Formula; Space group; System; Method; Remark; Result
Ni2Sn3; -; (0001)-oriented slab, thickness of about 12 Å, with substitution of the outermost Sn by In; DFT (LDA); -; work function 4.12 eV
Hf2Ti2S5Se3; #6; neutral Cu(i) defect, 24-atom supercell, elemental reference states; DFT-r2SCAN; doubtful: it includes the strain energy of another functional's geometry; defect formation energy 0.13 eV
Ru3CoNi2Al6; I4/mmm; neutral Ru-on-Al antisite (8-fold site), 24-atom cell; DFT-r2SCAN; -; "density of states within about 0.4 eV of the Fermi level 0.362 states/eV per atom; spin polarisation near the Fermi level 0.75 %; net spin moment of the cell 3.577 μB; largest spin moment on one atom 1.625 μB"
ZrNiIr; #74; -; PET-OMat-S (machine-learned potential); -; bulk modulus 201 GPa
Mg3Gd2Ni2; #65; (110) facet, 11.4 Å slab; DFT-PBEsol; -; "density of states within about 0.2 eV of the Fermi level 0.753 states/eV per atom; spin polarisation near the Fermi level -2.38 %; largest spin moment on one atom 7.013 μB"
Cu2CdO4; #88; Hg(Cd) defect, 1/4 substitution; WC; doubtful: it includes the strain energy of another functional's geometry; substitution energy 1.41 eV
rock-salt TaC; #225; Re(Ta) defect, 1/16 substitution; DFT-r2SCAN; -; "lattice constant a 4.453 Å; mean distance from the doped site to its 6 nearest neighbours 2.226 Å; change in volume per atom -0.619 %"
MgZrRh; #62; (001) facet, 16.3 Å slab; DFT-r2SCAN; -; density of states within about 0.2 eV of the Fermi level 0.667 states/eV per atom
MgYSn2; I-42m; neutral Mg vacancy, 32-atom cell, from the pure elements; DFT-r2SCAN; -; defect formation energy 1.32 eV
NdSbTe; #129; -; DFT-r2SCAN; -; calculated band gap 0.00 eV
CaInGaF6; #149; neutral Li(i) defect, 27-atom supercell; DFT-r2SCAN; -; "calculated widest gap near the Fermi level 1.552 eV; calculated gap between filled and empty levels 0.992 eV"
Ba3Se2Po; #164; (10-10) facet, 12.3 Å slab; DFT-r2SCAN; -; ionization energy 3.89 eV